Calculated properties

Calculations on Ge on Ti's site in anatase TiO2 (I41/amd) (charge +1, spin 1/2, about Cs symmetry, nucleus: Ti with 6 O at 1.83 to 2.09 Å, 2.09 Å from the atom with the most spin) with HSE06 hybrid DFT yield a p-orbital spin population in the atom's PAW sphere of -0.003 electrons and a d-orbital spin population in the atom's PAW sphere of -0.021 electrons.
Calculations on Ti solute substituting for W at the edge dislocation with Burgers vector 1/2⟨111⟩ in W (#229) (Burgers vector 1/2⟨111⟩, line along ⟨112⟩, glide plane (110), one defect per 7.7 Å of line) with DFT (PBEsol) yield a distance between Ti and its closest neighboring atom at the core of 2.71 Å, a Löwdin charge on Ti at the dislocation core of 0.36 e, a core-centre distance of the minimum-energy site of 1.7 Å and a percentage excess in Voronoi volume at its preferred site in the pristine core of 16.7 %.
Calculations on SiH4 at the H-terminated 4H-SiC(0001) surface, one H atom per topmost Si (coverage 1.02 per nm², intact) with r2SCAN+rVV10 yield a Bader net charge on the adsorbed molecule or its fragments of 0.00 e and a vacuum level shift ΔE_vac due to adsorption of 0.01 eV.
Calculations on an isolated pair of neutral Li and F atoms (lowest electronic state found, relative to the separate atoms) with scalar-relativistic MP2 (remark: not checked against measurements) yield an interaction energy at a separation of 0.05 Å of 5698.4 eV, an interaction energy at a separation of 0.07 Å of 3667.2 eV, an interaction energy at a separation of 0.2 Å of 690.8 eV, an interaction energy at a separation of 0.25 Å of 433.2 eV, an interaction energy at a separation of 0.3 Å of 285.1 eV and an interaction energy at a separation of 0.35 Å of 196.1 eV.
With rev-vdW-DF2, we obtain for an adatom of Bi on free-standing monolayer 2H-MoS2 (remark: such values missed their lab check) a transition level ε(+1/0) measured from the VBM of 0.63 eV, a transition level ε(+1/0) measured down from the CBM of 1.10 eV, an absolute (+1/0) transition level (vacuum level = 0) of -5.53 eV, a transition level ε(0/−1) measured from the VBM of 1.78 eV, a transition level ε(0/−1) measured down from the CBM of -0.05 eV and an absolute (0/-1) transition level (vacuum level = 0) of -4.38 eV.
With r2SCAN+rVV10, we obtain for the reaction O-H* + GeCl4 → O-GeCl3* + HCl on amorphous Si2N2O (1.7 NH2/nm², 3.4 OH/nm², 3.4 NH/nm²) (1.18 nm² cell) (remark: this method missed its lab check on barriers; includes a surface proton's move; its edge-sharing tetrahedra may be unusually reactive; one patch of a glass that a learned potential made; the slab has a lower form) a transition-state energy relative to the adsorbed state of 0.80 eV.
With ωB97X-D3(BJ), we obtain for AlH(CH3)2 + NH2 → Al(CH3)2 + NH3 (abstraction, gas phase) a charge on Al in the first product from Hirshfeld population analysis of 0.37 e, a length of the newly formed N–H bond in the second product of 1.01 Å, a BO_Mayer(N–H) of the new bond in product 2 of 1.00 and a Hirshfeld charge on N in the second product of -0.33 e.
With scalar-relativistic PBE0, we obtain for a two-atom system of uncharged Cl and Ar in free space (lowest electronic state found, head-on collision, by centre-of-mass energy) (remark: not checked against measurements) a closest-approach distance at 1 eV of 2.177 Å, a closest-approach distance at 3 eV of 1.903 Å, a closest-approach distance at 10 eV of 1.571 Å, a closest-approach distance at 30 eV of 1.251 Å, a closest-approach distance at 100 eV of 0.966 Å and a closest-approach distance at 300 eV of 0.700 Å.
With transition-state theory on r2SCAN+rVV10, we obtain for the reaction P=O + H2O → P(OH)-OH of one molecule with one P=O bond in BPSG with an atomic ratio B:P:Si = 3:2:14 (modeled as Si28B6P4O75) (at one 1.46 Å bond picked for a low product, with the attacked P bonded to 4 O, and the double bond's O to 1 P) (remark: not checked against measurements; the glass is a bond-switching model; other bonds change too; may be several orders of magnitude too high; no tunnelling or back reaction) a log10(r/s⁻¹) for the per-bond rate r at 25 °C and an equilibrium gas pressure of 1 bar of -26.4.
Calculations on interstitial O near the interface of amorphous HfO2 on amorphous InGaZn4O7 (1.9 Å into the amorphous HfO2 from interface 1, bonded to 2 Hf + 1 O at charge +2, bonded to 4 Hf at charge -2, Fermi level at the VBM of amorphous InGaZn4O7, against O2 molecules) with HSE06 hybrid DFT (remark: one site in one model; not converged with the cell's size; not checked against measurements) yield an E_form(q = +2) of -1.17 eV.
Calculations on MoO(NH3)* → Mo(NH2)(OH)* on the Mo/N-terminated β-Mo2N(001) surface with RPBE//rev-vdW-DF2 yield an E_TS − E_IS, with the adsorbed reactant as initial state of 1.20 eV.
Calculations on the (2 1 0) facet of AlRu (#221) (16.0 Å slab, relaxed in the 1×1 cell, cut between atomic planes 0.67 Å apart, with Ru outermost on one side and Al on the other, on the side cut with Ru outermost, for the outermost Ru atom) with r2SCAN meta-GGA (remark: r2SCAN probably overstates the clean faces' magnetism) yield a z − z_bulk (z along the outward surface normal) of -0.17 Å, an in-plane displacement from the bulk position of 0.11 Å, a q_Bader of -1.06 e, a shortest Ru-Al interatomic distance of 2.516 Å and a local magnetic moment of 1.03 μB.
With r2SCAN+rVV10, we obtain for a (001)-oriented TiO2/ZrO2 superlattice in the rutile structure (3 and 3 cation planes in turn, stress-free, space group Amm2, the ideal rutile cell's axes a ≤ b) (remark: this method missed its lab check; the cell is polar, so this may be a frozen ferroelectric's response; undoped rutile TiO2 comes out much too soft) a polar soft-mode frequency ω_SM along a of 42 cm^-1, a polar soft-mode frequency ω_SM along b of 42 cm^-1, a soft-mode frequency along the c axis of 107 cm^-1, a soft-mode share of the a-axis lattice permittivity of 0.82, a fraction of the b-axis ionic permittivity due to the soft mode of 0.82 and a soft-mode fraction of the ionic dielectric constant along c of 0.31.
Calculations on the RuI3* → RuI2* + I* step on ruthenium/silicon-terminated CsCl-type RuSi(110) with RPBE//rev-vdW-DF2 yield an E_TS − E_IS, with the adsorbed reactant as initial state of 0.12 eV.
With r2SCAN meta-GGA, we obtain for ZnO (P63mc) with Mo on 6.25% of the Zn sites (2.6×10²¹ cm⁻³) (periodic array of neutral dopants, at the undoped r2SCAN lattice, no spin-orbit coupling) (remark: not checked against measurements; one dopant per cell can't show mixed charge states) a ratio of free-electron concentration to dopant concentration of 1.
Calculations on the reaction Nb(Cp)* → Nb* + (Cp)* on Si-terminated NbSi2(10-12) with rev-vdW-DF2 (remark: this method missed its lab check; a much lower path may exist; DFT didn't follow the whole path) yield an E_TS − E_IS, with the adsorbed reactant as initial state of 3.10 eV.